[r2SCAN+U] Zn15Ni13Co2O30(OH)2 (Cm): largest atomic moment = 2.59 μB, magnetisation = 0.00 T, lead of parallel spins over the best other order = -4 meV per magnetic atom
[r2SCAN meta-GGA] orthorhombic Ga5Ir2Sc5 (Immm): density = 7.35 g/cm³, energy above competing phases = 36 meV/atom, cohesive energy = 4.86 eV/atom, states at Fermi level = 0.61 per eV per atom
[r2SCAN+rVV10] tetragonal zinc metavanadate (P4_2/mnm): density = 4.95 g/cm³, cohesive energy = 5.45 eV/atom; vs experiment: ZnV2O6 (C2): density 4.38 g/cm³ (single crystal, X-ray density)
[the study of a defect in DD-RSH-CAM (with r2SCAN's lattice and size correction)] AgHg2GaS4 (I-42m), S vacancy: distance of the anion vacancy's deepest level from a band edge, by DD-RSH-CAM = 0.46 eV, defect's donor level by DD-RSH-CAM, below the conduction-band bottom = 0.46 eV
[r2SCAN meta-GGA] hexagonal Hf7Pt2N6 (P6_3/mmc): calculated band gap = 0.00 eV
[HSEsol] NaZrNTe (P4/nmm): volume = 22.9 Å³/atom
[r2SCAN+rVV10] Li2GeSe3 (P21/c): calculated band gap = 1.96 eV
[r2SCAN+rVV10] monoclinic Ga2InSb3 (Cc), (0 1 0)-oriented surface: surface energy = 0.63 J/m2
[r2SCAN meta-GGA] orthorhombic VGaBeO4 (Pnma) (remark: the magnetic order is undecided): largest atomic moment = 1.55 μB, magnetisation = 0.00 T, lead of parallel spins over the best other order = -1 meV per magnetic atom
[r2SCAN+rVV10] tetragonal Zn2HgMgTe4 (I-4): density = 5.81 g/cm³, energy above competing phases = 11 meV/atom, cohesive energy = 2.55 eV/atom
[r2SCAN meta-GGA] Nd2SmPa3O12 (P-3m1) (remark: 4f moments left out): net moment = 0.00 μB/atom
[DFT (PBEsol)] La3Sc2Ga3O12 (Ia-3d): bulk modulus = 150 GPa
[r2SCAN+rVV10] ErZrNi (Pnma), (001) surface, no spin: work function = 2.98 eV
[the study of doping limits (r2SCAN+rVV10, against HSE06's band edges)] GaAlSeS (R3m): p-type doping limit above the valence-band top = -0.19 eV, n-type doping limit below the conduction-band bottom = -0.09 eV, higher doping limit = -0.09 eV
[HSE06 hybrid DFT] Ca3Zn3Te2O12 (Ia-3d): net moment = 0.00 μB/atom
[r2SCAN meta-GGA] Ba7Sc6Al2O19 (P63/mmc): net moment = 0.00 μB/atom
[r2SCAN+U] triclinic TiCu16Gd7O32 (P1): volume = 10.9 Å³/atom
[r2SCAN+rVV10] monoclinic AgNaGeS3 (Cc): density = 3.80 g/cm³, cohesive energy = 3.57 eV/atom
[r2SCAN meta-GGA] hexagonal Ir13Y5 (P-6m2), neutral missing Ir atom: change of the net moment by a vacancy = 0.00 μB
[r2SCAN meta-GGA] cubic GaFe22B6 (Fm-3m): volume = 10.5 Å³/atom
[r2SCAN meta-GGA] cubic Ni9Si16 (Fm-3m): energy of formation = -0.30 eV/atom
[r2SCAN meta-GGA] trigonal Zn2Rh3Fe (P-3m1), neutral missing Fe atom, Fe-rich: defect formation energy = 2.64 eV
[r2SCAN+U ΔSCF, scaled to measurement] orthorhombic strontium thioaluminate (Fddd): energy of Ce³⁺'s lowest 4f-5d absorption = 3.10 eV, energy of Ce³⁺'s 5d-4f emission = 3.01 eV
[a search for hops corrected in HSE06 (with a learned potential, which alone relaxed some or all structures)] cubic bismuth trioxide (Fd-3m), ion: O, by: vacancy, charge: -2, directions: 1: migration barrier for O²⁻ by vacancies along the easiest path, by HSE06 = 0.29 eV
[r2SCAN meta-GGA] monoclinic Nb8Al7MnO31F (Pm): density = 4.33 g/cm³, energy above competing phases = 27 meV/atom
[r2SCAN meta-GGA] monoclinic CdAg2SiS4 (Pc): shear modulus = 16 GPa, Young's modulus = 44 GPa
[r2SCAN+rVV10] tetragonal InCd2CuSe4 (I-42m): bulk modulus = 59 GPa
[r2SCAN meta-GGA] monoclinic WTa4CN4 (C2): density = 15.11 g/cm³, cohesive energy = 7.72 eV/atom, states at Fermi level = 0.04 per eV per atom
[r2SCAN meta-GGA] rhombohedral ZnFe3C (R-3m), (01-12)-oriented surface: work function = 4.35 eV
[HSE06 hybrid DFT] hexagonal molybdenum(IV) telluride (P-62c): calculated band gap = 1.49 eV; vs experiment: MoTe2 (phase not stated): band gap 1.0 eV (approximate)
[r2SCAN meta-GGA] cubic Rh2ZrY (Fm-3m), (2 1 1)-oriented surface: work function = 3.32 eV
[r2SCAN meta-GGA] orthorhombic sodium metagermanate (Cmc2_1), (1 0 0)-oriented surface: ionization energy = 5.06 eV